First-principles data

With r²SCAN+rVV10+SOC, we obtain for HfPbSe$_3$ [P-1] a calculated band gap of 0.6 eV.

Calculations on Lu3Pd6Ag2Au [C2/m] with HSE06 yield a calculated band gap of 0.0 eV.

With HSE06, we obtain for MgSn [P-6m2] a calculated band gap of 0.0 eV.

Calculations on Al$_4$Co [I4/mmm] (under +3.38% shear between [110] and [001]) with rSCAN yield a calculated band gap of 0.0 eV.

Calculations on BRh$_6$Sc$_2$ [Fm-3m] with HISS yield a calculated band gap of 0.0 eV.

Calculations on AlHf$_3$In$_2$ [P4/mmm] with HSEsol yield a calculated band gap of 0.0 eV.

Calculations on NNaS$_3$ [R-3c] with HSE06 yield a calculated band gap of 0.0 eV.

With LDA, we obtain for CsK2Na2H5 [C2/m] a calculated band gap of 1.8 eV.

Calculations on Mg$_2$Pb$_3$S$_5$ [R-3m] with r2SCAN yield a calculated band gap of 0.8 eV.

With r²SCAN+D3(BJ)-ATM, we obtain for BrCs$_2$ILi$_2$O [I4mm] a calculated band gap of 2.1 eV.

With HISS, we obtain for BiO$_{12}$Y$_6$ [R-3] (uniaxially strained by -2.4% along [0001]) a calculated band gap of 0.0 eV.

With PBEsol, we obtain for Al$_2$Ga$_4$InN$_7$ [R3m] a calculated band gap of 1.2 eV.

Calculations on Ca$_2$SSb$_2$Sr$_2$ [I4/mmm] with HSE06 yield a calculated band gap of 1.4 eV.

With evGW0@PBEsol, we obtain for CNNaO [Cmcm] a calculated band gap of 8.4 eV.

Calculations on MoPbSe$_4$ [I4$_1$/a] with evGW@r²SCAN yield a calculated band gap of 0.9 eV.

With PBEsol, we obtain for rubidium lead iodide [I4/mcm] a calculated band gap of 1.4 eV.